crystal; symmetry; theory; calculated minimum vertical band gap [eV]
BaPb3Al2Ta2O12; I4mm; DFT-HSE06; 2.839